Simulation summary

ordered PbIn0.5Ga1.5O4 (R-3m)
functional: HSE06 hybrid DFT
formation energy from the elements: -1.54 eV atom⁻¹

ordered Sc0.125Ga0.5Al0.375N (Cm), substitutional Zn on the Ga site (Zn_Ga) (site 4 of 4), 1/8 substitution
functional: r2SCAN+rVV10
computed energy gap between occupied and unoccupied states: 0.000 eV